Simulation summary

amorphous 1:4:1 indium-gallium-zinc oxide, O vacancy holding one H (charge 0; as H on metal; the missing O was bonded to 1 In and 2 Ga; nearest metals Ga at 1.7 Å, In at 2.2 Å, Ga at 2.9 Å, Ga at 3.2 Å and Ga at 3.6 Å) / DFT-HSE06 (remark: not checked against measurements; a learned potential made the glass; it may ionize in a larger cell) / energy above the average of the two neighbouring charge states (positive values indicate a form that is never stable): 1.05 eV
amorphous oxide of Ga and Zn in the atomic ratio 1:2, O vacancy (charge +1; the missing O was bonded to 3 Ga and 1 Zn; nearest metals Ga at 1.7 Å, Ga at 1.9 Å, Ga at 2.3 Å, Zn at 2.4 Å and Ga at 3.1 Å) / DFT-HSE06 (remark: not checked against measurements; a learned potential made the glass) / energy above the average of the two neighbouring charge states (positive values indicate a form that is never stable): 1.60 eV
amorphous 1:1:2 indium-gallium-zinc oxide, interstitial H (charge 0; as H on metal; nearest metals Zn at 1.8 Å, Zn at 2.4 Å, Zn at 2.4 Å, Zn at 2.7 Å and Zn at 3.1 Å) / DFT-HSE06 (remark: not checked against measurements; a learned potential made the glass) / ½[ε(q+1/q) − ε(q/q−1)], positive if this form is never stable, counting only the hydride at -1: 2.25 eV
amorphous In-Ga-Zn oxide (In:Ga:Zn = 1:2:1), O vacancy holding one H (charge 0; as H on metal; the missing O was bonded to 1 In, 2 Ga and 1 Zn; nearest metals Ga at 1.8 Å, In at 1.9 Å, Zn at 2.6 Å, Ga at 2.6 Å and In at 3.6 Å) / DFT-HSE06 (remark: not checked against measurements; a learned potential made the glass) / energy above the average of the two neighbouring charge states (positive values indicate a form that is never stable): 1.42 eV
amorphous In-Zn oxide (In:Zn = 1:1), interstitial H (charge 0; as H on metal; nearest metals Zn at 1.6 Å, Zn at 1.9 Å, In at 2.4 Å, Zn at 3.1 Å and Zn at 3.2 Å) / DFT-HSE06 (remark: not checked against measurements; a learned potential made the glass; the structure isn't a minimum in HSE06) / ½[ε(q+1/q) − ε(q/q−1)], positive if this form is never stable, counting only the hydride at -1: 2.39 eV
low-density amorphous InGaZnO4 (4.75 g/cm³), O vacancy holding one H (charge 0; as H on metal; the missing O was bonded to 2 In, 1 Ga and 1 Zn; nearest metals In at 1.9 Å, In at 2.5 Å, Zn at 2.6 Å, Ga at 2.9 Å and Zn at 3.4 Å) / DFT-HSE06 (remark: not checked against measurements; a learned potential made the glass; it may ionize in a larger cell) / energy above the average of the two neighbouring charge states (positive values indicate a form that is never stable): 0.27 eV
amorphous In-Ga-Zn oxide (In:Ga:Zn = 3:2:1), interstitial H (charge 0; as H on metal; nearest metals Ga at 1.9 Å, In at 2.4 Å, In at 2.5 Å, In at 2.6 Å and Ga at 2.9 Å) / DFT-HSE06 (remark: not checked against measurements; a learned potential made the glass) / ½[ε(q+1/q) − ε(q/q−1)], positive if this form is never stable, counting only the hydride at -1: 2.31 eV
amorphous 10:1:1 indium-gallium-zinc oxide, O vacancy holding one H (charge 0; as H on metal; the missing O was bonded to 4 In; nearest metals In at 1.9 Å, In at 2.0 Å, In at 2.5 Å, In at 2.9 Å and In at 4.1 Å) / DFT-HSE06 (remark: not checked against measurements; a learned potential made the glass; a separate and much higher structure than the next lower charge's; it may ionize in a larger cell) / energy above the average of the two neighbouring charge states (positive values indicate a form that is never stable): 2.04 eV
amorphous oxide of In and Zn in the atomic ratio 1:5, O vacancy holding one H (charge 0; as H on metal; the missing O was bonded to 3 In; nearest metals In at 2.1 Å, In at 2.2 Å, In at 2.8 Å, In at 3.5 Å and Zn at 3.6 Å) / DFT-HSE06 (remark: not checked against measurements; a learned potential made the glass; it may ionize in a larger cell) / energy above the average of the two neighbouring charge states (positive values indicate a form that is never stable): 0.41 eV
amorphous oxide of In and Ga in the atomic ratio 1:1, O vacancy holding one H (charge 0; as H on metal; the missing O was bonded to 1 In and 2 Ga; nearest metals In at 2.1 Å, Ga at 2.1 Å, Ga at 2.2 Å, Ga at 3.1 Å and In at 3.4 Å) / DFT-HSE06 (remark: not checked against measurements; a learned potential made the glass; a separate and much higher structure than the next lower charge's) / energy above the average of the two neighbouring charge states (positive values indicate a form that is never stable): 2.02 eV